Computed values

An O atom (bonded to 3 In; 3.37 Å from the defect) at interstitial H (charge -1; as a hydroxyl; nearest metals Zn at 2.4 Å, In at 2.6 Å, In at 2.6 Å, In at 2.7 Å and In at 2.9 Å) in amorphous In-Zn oxide (In:Zn = 5:1) was studied in LAK on r2SCAN geometries (remark: such values missed their lab check; a learned potential made the glass; metals trap two of the electrons, and in HSE06 such forms are almost never as stable as charge +1; includes a lasting rearrangement of the glass), where its quadrupole coupling C_Q of ¹⁷O equals 3.16 MHz.